[DFT-PBEsol] marcasite FeS2 (space group Pnnm): calculated band gap Eg = 0.88 eV
[DFT-PBEsol] orthorhombic Ge₃Sn (space group Pmn2₁): density of states N(E) averaged over approximately EF ± 0.4 eV = 0.090 states/eV per atom
[DFT (LDA)] Pb4SnSe5 (space group C2/m), neutral Se vacancy (site 1 of 3), 30-atom cell, from the pure elements (remark: doubtful: it includes the strain energy of another functional's geometry): ΔEf = 2.30 eV
[WC] (010)-oriented orthorhombic ZnSb surface (space group Pbca), 11.5 Å thick layer (remark: doubtful: it includes the strain energy of another functional's geometry): surface energy = 0.49 J/m2
[PBE+D3(BJ)] Bi3SbTe6 (space group Cm), neutral Bi-on-Te antisite (site 4 of 6), 30-atom cell, from the pure elements: ΔEf = 0.75 eV
[r2SCAN+rVV10] cubic SrTiO3 (space group Pm-3m), Ga substituting for Ti, 1 in 8: ΔE_sub = 6.06 eV
[DFT-PBE] Te (space group P3121), (0001) surface, 6.0 Å film: IP = 5.77 eV; vs measured: Te (P3121): ionisation energy 4.9 eV (sum of gap and electron affinity)
[DFT-PBEsol] LiS (space group P63/mmc): ΔEf = -0.97 eV/atom